- gas-phase protonolysis TS for SiHCl₂OH + H₂O → SiHCl(OH)₂ + HCl, on the S = 0 spin surface: ωB97X-D3(BJ) bond-forming H···Cl distance 1.85 Å, H–Cl Mayer bond order (forming bond) 0.27